Simulation summary

According to HSE06 on r²SCAN geometries, a Ga atom (bonded to 4 O; 3.68 Å from the defect) at an O vacancy holding one H (charge +1; as H on metal; the missing O was bonded to 3 In; nearest metals In at 2.2 Å, In at 2.2 Å, In at 3.0 Å, Zn at 3.2 Å and In at 3.7 Å) in amorphous InGaZnO4 of low density (4.75 g/cm³) (remark: such values missed their lab check; a learned potential made the glass) has a ⁷¹Ga C_Q of 20.2 MHz. At the B3LYP-D4/C-PCM level, the aqueous oxidation of the Si-H bond of SiH(GeH3)F-H (a cluster model of SiGe) by H2O2 (3 further explicit waters, etchant at 1 mol/L, multistep oxidation) (remark: this method missed its lab check) shows a free energy rise between the two structures that determine the ωB97M-V barrier (25 °C) of 93.5 kJ mol⁻¹.